Simulation summary

When Si2N2O (Cmc21) is measured, the static permittivity is 6.1 (ceramic, sintered with lithium oxide additive). We ran DFT-PBEsol on sinoite (Si2N2O) (shear strain of +2.25% between the [001] and [100] directions) and found that its total (electronic + ionic) dielectric constant is 6.3.

In the lab, Ga2S3 (γ, F-43m) shows a static permittivity of 7.5 (298 K, infrared reflectivity). We ran DFT-r2SCAN on hexagonal Ga2S3 (P61) and found that its total (electronic + ionic) dielectric constant is 9.3.